Simulation summary

## ZrCu2Ga in P63/mmc, Hf substitutional on Zr, 1 of 8 replaced
r2SCAN+SOC results
DOS within ~0.4 eV of E_F: 0.403 states/eV per atom

## NpSbSe in P4/nmm, neutral Sb-site vacancy, 24 atoms/cell
r2SCAN meta-GGA results
DOS within ~0.4 eV of E_F: 0.521 states/eV per atom
degree of spin polarisation around E_F: 70.92 %
net μ_spin per cell: 30.7 Bohr magnetons
maximum spin magnetic moment on a single atom: 3.827 Bohr magnetons